First-principles data

Formula & Case & Functional & Remark & Result \\
\hline
amorphous InGaZnO4 with 6.9 OH/nm² & band of the bend of OH bonded to two Zn (the lower in wavenumber of 2 such; one mode per cell) at the reacting site after the step O-HfCl3* + H2O → O-HfCl2(OH)* + HCl (earlier: HfCl4 binds at O-H and loses Cl as HCl), computational cell 1.2 nm² in area & r2SCAN+rVV10 & not checked against measurements; one small patch, and a learned potential made the glass; other bonds also changed, which the equation doesn't show; the product may have lower forms; less sure, as it couples to atoms that were held & infrared intensity (per cell, field normal to the surface) 0.0 km/mol \\
hydroxylated α-cristobalite SiO2(101) (single silanols, 4.9 OH/nm²) & band of the skeletal bend at CH bonded to two C and Hf (mixed with the bend of CH bonded to two C and Hf; skeletal bend at Hf bonded to 10 C, Cl and O; the higher in wavenumber of 2 such; 4 modes per cell) at the reacting site before the step O-Hf(C5H5)2Cl* + H2O → O-Hf(C5H5)2(OH)* + HCl (earlier: HfCp2Cl2 binds at O-H and loses Cl as HCl), computational cell 1.6 nm² in area & PBEsol & not checked against measurements & infrared intensity (per cell, field normal to the surface) 1.7 km/mol \\
adsorbate-free Si(111)-2×2 surface with adatoms & band of the scissor of AsH2 bonded to Si (one mode per cell) at the reacting site after the step AsH3(g) → AsH2* + H* (at an adatom and the nearest rest atom (bare Si and bare Si)), computational cell 1.5 nm² in area & rev-vdW-DF2 & not checked against measurements; the product may have lower forms & infrared intensity (per cell, field normal to the surface) 1.5 km/mol \\
β-Si3N4(0001) with NH2 and NH coverages of 6.0 and 6.0 nm⁻² & band of the Ru-C stretch of CH bonded to two C and Ru (2 modes per cell) at the reacting site after the step N-H* + RuCp2 → N-Ru(C5H5)* + CpH, computational cell 1.5 nm² in area & r2SCAN+rVV10 & not checked against measurements; the product may have lower forms; less sure, as it couples to atoms that were held & infrared intensity (per cell, field normal to the surface) 6.4 km/mol \\
hydroxylated α-Al2O3(1-102), with 4.1 terminal OH and 4.1 bridging OH per nm² & band of the bend of OH bonded to three Al (the 2nd highest in wavenumber of 4 such; one mode per cell) at the reacting site after the step O-H* + HfCl4 → O-HfCl3* + HCl, 1.2 nm² cell & PBEsol & not checked against measurements; the product may have lower forms; rough, from few k-points & infrared intensity (per cell, summed over both in-plane directions) 72 km/mol \\